Computed values

α-cristobalite SiO2(101) with 4.9 single silanols per nm², C atom (in a molecule with no bond to the surface; bonded to H and 2 N) of intact adsorbed imidazole, coverage 0.61 per nm²; HSE06 ΔSCF on r2SCAN+rVV10 geometries (remark: not checked against measurements); core-level C 1s binding-energy shift (relative to C bonded to H and 2 N in gaseous imidazole) -0.09 eV